Simulation summary

At the r2SCAN ΔSCF on r2SCAN+rVV10 geometries level, a surface Al atom (bonded to F and 3 O, and to C of the adsorbate; 1.5 Å below the adsorbate-free surface's top heavy atom) beside intact adsorbed GaMe3 on am-Al2O3 with a surface F concentration of 7.2 at./nm² (θ = 0.90 nm⁻²) (remark: its lab check passed, but had no case like this; one small patch, and a learned potential made the glass; the surface is metastable, as it has a lower form; at best metastable, as a reacted form is lower; a bond of the surface opens) shows a binding energy offset of the aluminum 2p3/2 photoemission peak from the substrate's own peak of 0.75 eV, an initial-state contribution to the Al 2p3/2 core-level shift relative to the substrate peak of 0.80 eV and a final-state relaxation term in BE(Al 2p3/2) − BE(substrate Al 2p3/2) of -0.05 eV.